DFT results

BeZn3Se3Te [R3m] | r²SCAN | computed E_gap: 1.4 eV
AgAuO2 [Pmmm], keeping the AgCuO2 lattice | rMS-RPBEl | computed E_gap: 0.0 eV
Na2CuAg3Cl6 [C2], -3.6% biaxial strain in the (100) plane | r²SCAN (remark: doubtful: the cell's symmetry or starting geometry may have kept it from a lower structure) | mean in-plane stress σ∥ (positive = tensile): -0.523 GPa
Ta3TeS [Cmcm] | r2SCAN+D3(BJ) | ΔEf: -0.5 eV atom⁻¹
Mg3AlGaSe6 [R3m] | MACE-MPA-0 (machine-learned potential) | polycrystalline shear modulus in the Voigt-Reuss-Hill approximation: 14.12 GPa | Young's modulus (Voigt–Reuss–Hill average): 37.78 GPa | C11: 59.46 GPa | C12: 31.13 GPa | C13: 23.16 GPa | C33: 75.71 GPa
Mn2N [P6_3/mmc], biaxially strained by +3.6% in the (0001) plane | HSE | cell volume per atom: 9 Å³/atom
BeZn3S4 [P-4m2] | PET-OMAD-S (machine-learned potential) | polycrystalline shear modulus in the Voigt-Reuss-Hill approximation: 39.27 GPa | Young's modulus (Voigt–Reuss–Hill average): 101.3 GPa | C11: 140.1 GPa | C12: 33.51 GPa | C13: 64.09 GPa | C33: 117.5 GPa
Cs3NaSe [Pm-3m] | GGA-PBEsol | ΔEf: -0.6 eV atom⁻¹
Mg3BN3 [P4/mmm], at 4 GPa | PET-MAD-S 1.6 (machine-learned potential) | lowest zone-centre optic mode frequency (negative when imaginary): 155.5 cm^-1 | κl,avg (300 K): 22.30 W/(m·K) | phonon thermal conductivity κph in the plane normal to c at 300 K: 26.21 W/(m·K) | κL along the c axis at 300 K: 14.49 W/(m·K) | mean phonon thermal conductivity κph at 300 K, excluding phonon-isotope scattering: 23.48 W/(m·K)
CaMgO2 [Pmmn], biaxially strained by +0.8% in the (001) plane | GGA-PBEsol | cell volume per atom: 12 Å³/atom
Tl2MnCl5Br [I4mm] | r2SCAN0 | net spin moment: 0.3 μ_B/atom
LaGd2Pb9 [P-3m1] | HISS | net spin moment: 1.2 μ_B/atom
Au2HgSiTe4 [I-42m] | MACE-MPA-0 (machine-learned potential) | bulk modulus B: 42 GPa
C4Nb5Mo3 [Cm] | BEEF-vdW | DOS within ~0.4 eV of EF: 0.454 states/eV per atom | mixing enthalpy with respect to P-3m1 CMo2 and P-3m1 CNb2: -26.52 meV atom⁻¹
CaMg2P2 [P-3m1] | PET-OMAD-S (machine-learned potential) | C44: 45.86 GPa | VRH Poisson's ratio: 0.210 | vL (polycrystal): 6.816 km/s | aggregate shear-wave velocity VS: 4.130 km/s | Debye temperature ΘD from the average sound velocity: 491.6 K
AgNiGaAl [P4mm] | HSE | cell volume per atom: 14 Å³/atom
LaRh2Zn3 [P6/mmm], uniaxial [1-100] strain of -1% | GGA-PBEsol (remark: without LO-TO splitting) | ω_max(Γ): 246 cm^-1
BeMn3Te4 [P3m1] | SevenNet-0 (machine-learned potential) (remark: not the ground state) | cell volume per atom: 30 Å³/atom
ordered BeSn0.5Ge0.5As2 [I-4], biaxially strained by +1% in the (001) plane | PET-OMat-S (machine-learned potential) | strain energy Es: 1.470 meV atom⁻¹ | mean in-plane stress σ∥ (positive = tensile): 1.079 GPa
La3RhAl3Ge2 [P-62m] | HSE | computed E_gap: 0.0 eV
Ir2Cu2Ni [R-3m] | r²SCAN (remark: without LO-TO splitting) | ω_max(Γ): 276 cm^-1
La4Se3SCl4 [Pm], biaxially strained by +2.4% in the (001) plane | GGA-PBEsol (remark: without LO-TO splitting) | ω_max(Γ): 241 cm^-1
TaNb2Pd3 [P4/mmm] | PBEsol+SOC | DOS within ~0.2 eV of EF: 0.807 states/eV per atom
Rb2IBrF2 [Cmcm] | GGA-PBEsol | static relative permittivity: 9
Al4NP2Sb [P-4m2], biaxially strained by +1.6% in the (110) plane | HSE | computed direct gap Eg,dir: 0.734 eV | strain energy Es: 4.627 meV atom⁻¹ | mean in-plane stress σ∥ (positive = tensile): 2.391 GPa
GaAl3BAs5 [R3m], biaxially strained by -1.5% in the (0001) plane | GGA-PBEsol | cell volume per atom: 20 Å³/atom
RhPd2Sn [P4/mmm], keeping the RhNi2Sn lattice | GGA-PBEsol | lowest zone-centre optic mode frequency (negative when imaginary): 171.4 cm^-1
KLiMgTe2 [I-4m2] | PET-OMAD-S (machine-learned potential) (remark: without LO-TO splitting) | ω_max(Γ): 322 cm^-1
La3SnO [Pm-3m], biaxially strained by +1.6% in the (001) plane | r²SCAN | DOS within ~0.2 eV of EF: 0.980 states/eV per atom | strain energy Es: 5.863 meV atom⁻¹ | mean in-plane stress σ∥ (positive = tensile): 2.082 GPa
zinc-blende MnN [F-43m] | LDA (VWN) | DOS within ~0.2 eV of EF: 0.638 states/eV per atom | average vF: 1.431 10⁵ m/s
ScZnGaSi [Pmmm], keeping the ScZnGaAl lattice | HSE | DOS within ~0.2 eV of EF: 0.358 states/eV per atom
ordered Sn1.5Si1.5Pb [Amm2], at 3 GPa | r²SCAN | DOS within ~0.2 eV of EF: 0.090 states/eV per atom